| compound | symmetry | system | theory | remark | result |
|---|---|---|---|---|---|
| α-Al2O3 | R-3c | Ta on Al's site, charge +2, atom: Al with 6 O at 1.81 to 2.07 Å, 2.8 Å from the defect | HSE06 ΔSCF on r²SCAN geometries | such values missed their lab check, which had only other elements | Al 2p binding energy shift with respect to the pristine bulk 1.11 eV |
| non-crystalline Al2O3 layer over a non-crystalline InGaZnO4 underlayer | - | Al atom (bonded to 4 O at 1.77 to 1.96 Å and 1 F at 1.78 Å; bonded to the added F; 3.3 Å into the amorphous Al2O3 from the interface) at an O vacancy with added 2 F (charge 0; 5.6 Å into the amorphous Al2O3 from the interface) in a stack | PBEsol ΔSCF on HSE06 geometries | atoms' shifts narrowly missed their lab check; one small model of the interface; the frozen core made Al's shifts 12% off in test molecules | Al 2p binding energy shift relative to the average inside the defect-free amorphous Al2O3 0.57 eV; ΔE_init(Al 2p) relative to the mean binding energy inside defect-free a-Al2O3 0.51 eV; core-hole screening part of the aluminum 2p XPS peak shift from the mean position inside the defect-free amorphous Al2O3 layer 0.06 eV |
| non-crystalline Al2O3 layer over a non-crystalline InGaZn4O7 underlayer | - | Al atom (bonded to 4 O at 1.70 to 1.80 Å; 1.8 Å from the defect's centre; 3.3 Å into the amorphous Al2O3 from the interface) at an O vacancy (charge +2; 5.1 Å into the amorphous Al2O3 from the interface) in a stack | r²SCAN ΔSCF on HSE06 geometries | atoms' shifts narrowly missed their lab check; one small model of the interface; includes a wider rearrangement of the stack; the frozen core made Al's shifts 12% off in test molecules | Al 2p CLS vs. the same atom with the defect absent 1.09 eV |
| non-crystalline Al2O3 layer over a non-crystalline SiO2 underlayer | - | Al atom (bonded to 4 O at 1.73 to 1.78 Å; 4.8 Å from the defect's centre; 0.9 Å into the amorphous Al2O3 from the interface) at interstitial H (charge -1; 0.5 Å into the amorphous Al2O3 from the interface) in a stack | HSE06 ΔSCF | atoms' shifts narrowly missed their lab check; one small model of the interface; includes a wider rearrangement of the stack; the frozen core made Al's shifts 12% off in test molecules; not converged with the cell's size | Al 2p binding energy shift relative to the average inside the defect-free amorphous Al2O3 -0.75 eV |
| Al2O3 on GaN(0001) | - | Al atom (bonded to 4 O at 1.72 to 1.81 Å; 4.6 Å into the amorphous Al2O3 from the interface at the Ga face (0001) of GaN) in a stack | r²SCAN ΔSCF on HSE06 geometries | atoms' shifts narrowly missed their lab check; one small model of the interface; the glass has partly ordered; the frozen core made Al's shifts 12% off in test molecules | EB − ⟨EB⟩ for Al 2p (average taken inside the amorphous Al2O3) -0.21 eV |
| wurtzite AlN | P63mc | vacancy of Al next to interstitial H, charge -2, atom: Al with 4 N at 1.79 to 1.91 Å, 3.1 Å from the defect | HSE06 ΔSCF on r²SCAN geometries | such values missed their lab check, which had only other elements | Al 2p binding energy shift with respect to the pristine bulk -1.37 eV |
| Al0.25Ga0.75N/GaN(0001) with the Al0.25Ga0.75N coherently strained to the substrate | - | Al atom (bonded to 1 H at 1.77 Å and 4 N at 1.92 to 2.00 Å; bonded to the added H; 4.2 Å into the Al0.25Ga0.75N from the interface at the Ga face (0001) of GaN) at interstitial H (charge -1; 4.8 Å into the Al0.25Ga0.75N from the interface at the Ga face (0001) of GaN) in a stack | r²SCAN ΔSCF on HSE06 geometries | atoms' shifts narrowly missed their lab check; one small model of the interface; the alloy is an ordered stand-in; the frozen core made Al's shifts 12% off in test molecules | Al 2p CLS vs. the same atom with the defect absent -0.61 eV |
| Al2O3 (amorphous) on Ga2O3(-201) (β phase) | - | Al atom (bonded to 3 O at 1.79 to 1.86 Å and 1 Al at 2.63 Å; 1.6 Å from the defect's centre; 4.7 Å into the amorphous Al2O3 from the interface) at an O vacancy (charge 0; 5.4 Å into the amorphous Al2O3 from the interface) in a stack | r²SCAN ΔSCF on HSE06 geometries | atoms' shifts narrowly missed their lab check; one small model of the interface; the glass has partly ordered; the frozen core made Al's shifts 12% off in test molecules | Al 2p binding energy shift relative to the average inside the defect-free amorphous Al2O3 -1.21 eV |
| non-crystalline Al2O3 layer over a non-crystalline InGa3Zn2O8 underlayer | - | Al atom (bonded to 5 O at 1.79 to 1.98 Å; 5.5 Å into the amorphous Al2O3 from the interface) in a stack | r²SCAN ΔSCF on HSE06 geometries | atoms' shifts narrowly missed their lab check; one small model of the interface; the frozen core made Al's shifts 12% off in test molecules | EB − ⟨EB⟩ for Al 2p (average taken inside the amorphous Al2O3) 0.00 eV |
| wurtzite ZnO | - | aluminum–vacancy complex (Al_Zn–V_Zn), charge -1, atom: Al with 4 O at 1.73 to 1.80 Å, part of the defect | PBEsol ΔSCF on r²SCAN geometries | such values missed their lab check, which had only other elements | Al 2p core-level binding energy shift relative to substitutional Al on the Zn site in charge state +1 -0.99 eV |
| Si3N4/Al0.25Ga0.75N (polar faces) | - | Al atom (bonded to 4 N at 1.85 to 1.92 Å; 0.8 Å into the Al0.25Ga0.75N from the interface at the metal face (0001) of Al0.25Ga0.75N) in a stack | PBEsol ΔSCF on HSE06 geometries | atoms' shifts narrowly missed their lab check; one small model of the interface; the frozen core made Al's shifts 12% off in test molecules | core-level shift (CLS) of Al 2p from its mean binding energy at interior sites of the Al0.25Ga0.75N -0.08 eV; initial-state (IS) term of the Al 2p core-level shift (CLS) with the mean line inside the Al0.25Ga0.75N set to zero -0.12 eV; final-state screening component of the Al 2p XPS shift from the mean line in the bulk-like region of the Al0.25Ga0.75N 0.04 eV |
| amorphous Al2O3 between W(110) electrodes | - | Al atom (bonded to 5 O at 1.79 to 1.99 Å; 3.9 Å into the amorphous Al2O3 from the electrode's outer plane) in a stack | LAK ΔSCF on r²SCAN geometries | atoms' shifts narrowly missed their lab check; one small model of the interface; the stack has a lower, rebuilt form; the shift's zero is unsure by a few tenths of an eV; the frozen core made Al's shifts 12% off in test molecules | EB − ⟨EB⟩ for Al 2p (average taken in amorphous Al2O3, 3–5.5 Å from the metal) -0.32 eV |
| Al2O3/Al0.25Ga0.75N(0001) interface | - | Al atom (bonded to 4 O at 1.69 to 1.79 Å; 4.5 Å into the amorphous Al2O3 from the interface at the Ga face (0001) of Al0.25Ga0.75N) in a stack | PBEsol ΔSCF on HSE06 geometries | atoms' shifts narrowly missed their lab check; one small model of the interface; the glass has partly ordered; the frozen core made Al's shifts 12% off in test molecules; includes this model's interface dipole | core-level shift (CLS) of Al 2p from its mean binding energy at interior sites of the Al0.25Ga0.75N 0.57 eV; initial-state (IS) term of the Al 2p core-level shift (CLS) with the mean line inside the Al0.25Ga0.75N set to zero -0.18 eV; final-state screening component of the Al 2p XPS shift from the mean line in the bulk-like region of the Al0.25Ga0.75N 0.75 eV |
| monoclinic HfO2(001) between Ti3AlC(001) electrodes | - | Al atom (bonded to 1 O at 1.83 Å and 8 Ti at 2.67 to 3.16 Å; bonded to the added O; 4.1 Å into the electrode from the electrode's outer plane) at interstitial O (4.1 Å into the electrode from the electrode's outer plane) in a stack | PBEsol ΔSCF on r²SCAN geometries | atoms' shifts narrowly missed their lab check; one small model of the interface; the stack's own moments are left out; the frozen core made Al's shifts 12% off in test molecules | Al 2p XPS chemical shift from the mean line of the electrode interior in the defect-free stack 0.42 eV; initial-state component of the Al 2p binding-energy shift, referenced to the average peak position inside the electrode in the defect-free structure 0.31 eV; Al 2p BE shift due to core-hole screening, relative to the mean line inside the electrode with the defect absent 0.11 eV |
| Al2O3/Ge(001) | - | Al atom (bonded to 5 O at 1.80 to 2.18 Å; 6.0 Å into the amorphous Al2O3 from the interface) in a stack | PBEsol ΔSCF on HSE06 geometries | atoms' shifts narrowly missed their lab check; one small model of the interface; the frozen core made Al's shifts 12% off in test molecules | EB − ⟨EB⟩ for Al 2p (average taken inside the amorphous Al2O3) 0.37 eV; initial-state contribution to the Al 2p core-level shift relative to the mean line inside the amorphous Al2O3 0.36 eV; final-state term of ΔEB(Al 2p) relative to the mean line inside the a-Al2O3 0.01 eV |
| monoclinic Ga2O3 | - | aluminum–oxygen complex (Al_Ga–O_i), charge 0, on the Ga site with 6 O at 1.94 to 2.07 Å and the O site with 3 Ga at 1.84 to 1.94 Å, atom: Al with 6 O at 1.84 to 2.02 Å, part of the defect | r²SCAN ΔSCF | such values missed their lab check, which had only other elements | Al 2p core-level binding energy shift relative to substitutional Al on the Ga site in charge state 0 0.00 eV; Al 2p initial-state CLS vs. Al_Ga (q = 0) 0.02 eV; final-state relaxation contribution to the Al 2p BE shift (reference: Al on the Ga sublattice at charge 0) -0.02 eV |